{"formula": "SiTe3", "sg": "P4_1", "xc": "r²SCAN", "ρ [g/cm^3]": 4.90, "signed distance to the hull of all other phases (positive above) [meV per atom]": 1, "cohesive energy [eV atom⁻¹]": 2.95}
{"formula": "CoThCl6", "sg": "P2_1/c", "xc": "r2SCAN+U", "ρ [g/cm^3]": 3.81, "signed distance to the hull of all other phases (positive above) [meV per atom]": 11}
{"formula": "BaAuBi", "sg": "F-43m", "xc": "vdW-DF-cx", "formation energy from the elements [eV atom⁻¹]": -0.68}
{"formula": "Y6Fe3Ni", "sg": "Cm", "case": "(001) surface plane", "xc": "r²SCAN", "surface energy per unit area [J m-2]": 0.75}
{"formula": "TaFe7C", "sg": "Cmmm", "case": "(010) surface", "xc": "r²SCAN", "surface energy per unit area [J m-2]": 2.18}
{"formula": "La2Ge2VN5", "sg": "C2", "xc": "r²SCAN", "ρ [g/cm^3]": 5.91, "signed distance to the hull of all other phases (positive above) [meV per atom]": 237, "cohesive energy [eV atom⁻¹]": 5.27}
{"formula": "Ba2Fe3RuGe4", "sg": "C2", "xc": "r²SCAN", "remark": "the magnetic order is undecided", "net magnetic moment μ [μB per atom]": 0.00}
{"formula": "LiMn2N3", "sg": "R-3m", "xc": "r²SCAN", "bulk modulus [GPa]": 116}
{"formula": "MgB6H5", "sg": "Imma", "xc": "r²SCAN", "atomic volume [Å3/atom]": 20.7}
{"formula": "LiScRhSb", "sg": "F-43m", "xc": "r²SCAN", "atomic volume [Å3/atom]": 16.4}
{"formula": "TaMoN", "sg": "P4/nmm", "xc": "r²SCAN", "formation energy from the elements [eV atom⁻¹]": -0.89}
{"formula": "Ag2AlF6", "sg": "Pnnn", "xc": "r²SCAN", "remark": "the magnetic order is undecided", "maximum magnetic moment on an individual atom [μ_B]": 0.58, "magnetic polarization J [T]": 0.10, "energetic preference for ferromagnetism over the lowest-lying alternative ordering [meV per magnetic atom]": 1.2}
{"formula": "MgCoB2O5", "sg": "P-1", "xc": "r2SCAN+U", "ρ [g/cm^3]": 3.55}
{"formula": "FeAl3O6", "sg": "P-6m2", "xc": "r2SCAN+rVV10", "calculated band-gap energy [eV]": 1.24}
{"formula": "CsFe2P4", "sg": "I4/mmm", "xc": "r²SCAN", "ρ [g/cm^3]": 4.58, "signed distance to the hull of all other phases (positive above) [meV per atom]": 299, "cohesive energy [eV atom⁻¹]": 3.57, "density of states at the Fermi level [per eV per atom]": 0.47}
{"formula": "La2ZnNiS6", "sg": "P2_1", "xc": "r2SCAN+rVV10", "formation energy from the elements [eV atom⁻¹]": -1.52}
{"formula": "Zr2W2Mn3", "sg": "P6/mmm", "xc": "r²SCAN", "net magnetic moment μ [μB per atom]": 0.00}
{"formula": "CsK3CdAsP", "sg": "R3m", "case": "(0001) surface plane", "xc": "r²SCAN", "surface energy per unit area [J m-2]": 0.13}
{"formula": "NaAg2Fe5S9", "sg": "P2_1", "xc": "r²SCAN", "formation energy from the elements [eV atom⁻¹]": -0.55}
{"formula": "V9Cr3Ni4", "sg": "P4_2/mmc", "xc": "r²SCAN", "net magnetic moment μ [μB per atom]": 0.00}
{"formula": "PdSnS3", "sg": "Pbam", "xc": "r2SCAN+rVV10", "ρ [g/cm^3]": 4.47, "signed distance to the hull of all other phases (positive above) [meV per atom]": 99, "cohesive energy [eV atom⁻¹]": 3.81}
{"formula": "MnFe6In3GaGeO18", "sg": "Pnn2", "xc": "r2SCAN+U", "modulus of elasticity in shear [GPa]": 71, "E [GPa]": 188}
{"formula": "ZnReCl6", "sg": "P-31c", "xc": "r2SCAN+rVV10", "atomic volume [Å3/atom]": 23.2}
{"formula": "CuMoO3", "sg": "C2/c", "xc": "r2SCAN+U", "net magnetic moment μ [μB per atom]": 0.20}